* α-cristobalite SiO2(101) with 4.9 single silanols per nm², reaction O-Si(NCO)3* + NH3 → O-Si(NCO)2(NH2)* + HNCO (co-reactant's ligand exchange; following O-H* + Si(NCO)4 → O-Si(NCO)3* + HNCO; the grafted Si is bonded to one O of the surface), 1.63 nm² cell: RPBE//r2SCAN+rVV10 (remark: r2SCAN+rVV10 missed its lab check on barriers; other bonds change too; the reference surface relaxed to a lower form) activation energy Ea measured from the adsorbed state 1.01 eV, transition-state energy relative to the separated reactants 0.93 eV, back-reaction barrier from the surface-bound products 0.91 eV, overall barrier for reaction and desorption, taken as the largest uphill energy difference from any earlier to any later state 1.01 eV
* slab of Si(111) in which every first-layer atom is bonded to one OH, etch step (*Si)3Si(OH) + HF(g) + HF(g) → (*Si)3SiF + HF(g) + H2O(g) (HF replacing OH, with a second HF as the proton's relay), simulation cell of 1.15 nm²: HSE06-D3(BJ)//r2SCAN+rVV10 with a ωB97M-V cluster correction (remark: r2SCAN+rVV10 missed its lab check on barriers; a higher saddle may lie on the way) Ea (from the adsorbed state) 1.09 eV, transition-state energy relative to the separated reactants -0.40 eV, energy barrier for the back reaction from the adsorbed product complex 1.15 eV, overall reaction barrier, taken as the greatest climb from any state to a later one on the energy profile including desorption 1.25 eV
* Ge(100)-2×1 with both atoms of every dimer capped by a single H, reaction Ge-H* + BCl3 → Ge-Cl* + BHCl2 (ligand's swap with surface hydrogen), A = 1.28 nm² per surface cell: RPBE//r2SCAN+rVV10 (remark: not checked against measurements) Ea from the adsorbed state 0.41 eV, transition-state energy relative to the separated reactants 0.91 eV, reverse barrier height with respect to the products in their adsorbed state 0.38 eV, energetic span of the reaction path, desorption included (largest rise from any state to a later one) 0.91 eV